Zr5W4 in I4/mmm was studied in PET-OMAD-S (machine-learned potential), where its bulk modulus K equals 128 GPa.

Within HSE, CdAl2Te4 in P-42m (in the ZnAl2Te4 lattice) is found to have a bulk modulus K of 43 GPa.

Within HSE, Cd3AsCl3 in Pm is found to have a bulk modulus K of 19 GPa.

Zr2NbCo2 in Immm was studied in PET-OMat-S (machine-learned potential), where its bulk modulus K equals 151 GPa.

Within rVV10, C2H6N4Se2 in P21/c is found to have a bulk modulus K of 20 GPa.

Within SevenNet-0 (machine-learned potential), Ag6SeO6 in R-3 (remark: doubtful: it relaxed to a cell whose proportions differ from the given one's by over 8%) is found to have a bulk modulus K of 59 GPa.

K4ThSe4 in C2/m was studied in GGA-PBEsol, where its bulk modulus K equals 19 GPa.

Within PET-MAD-S 1.6+D3(BJ) (machine-learned potential), CsLaCdSe3 in Cmcm is found to have a bulk modulus K of 23 GPa.